Calculated properties

crystal; space group; case; functional; result
δ-tantalum(III) nitride; -; -; DFT (PBE); "density of states N(E) averaged over approximately EF ± 0.2 eV 0.383 states/eV per atom; energy relative to the P-62m phase 334.5 meV per atom"
Sn₂Cu₃Au₃; Amm2; sheared by +3% between the [010] and [100] axes; DFT (PBEsol); "density of states N(E) averaged over approximately EF ± 0.2 eV 0.273 states/eV per atom; energy difference ΔE with respect to the unstrained lattice 1.719 meV per atom; shear stress component 1.009 GPa"
tungsten digermanide; I4/mmm; -; DFT (PBEsol); "density of states N(E) averaged over approximately EF ± 0.2 eV 0.283 states/eV per atom; average vF 4.640 10⁵ m/s"
Ni₂HfSi₂; I4/mmm; P = 3 GPa; DFT (PBE); density of states N(E) averaged over approximately EF ± 0.2 eV 0.521 states/eV per atom
Fe₄ZrY; F-43m; -; DFT (PBE); "density of states N(E) averaged over approximately EF ± 0.2 eV 0.728 states/eV per atom; DOS spin polarization near EF 14.66 %; maximum local spin moment 1.833 Bohr magnetons"
ordered Hf₁.₅Ti₁.₅C₂; P3m1; P = 8 GPa; DFT-LDA; density of states N(E) averaged over approximately EF ± 0.2 eV 0.419 states/eV per atom
δ′-dititanium nitride; -; biaxial ε∥ = +3%, (001) plane; DFT-LDA; "density of states N(E) averaged over approximately EF ± 0.2 eV 0.486 states/eV per atom; energy difference ΔE with respect to the unstrained lattice 31.72 meV per atom; mean biaxial stress (tension positive) 12.84 GPa"
In2AlBi3; P3m1; -; DFT (r2SCAN); "density of states N(E) averaged over approximately EF ± 0.2 eV 0.035 states/eV per atom; GH 19.10 GPa; E_VRH 49.13 GPa; C11 66.96 GPa; C12 25.48 GPa; C13 21.68 GPa"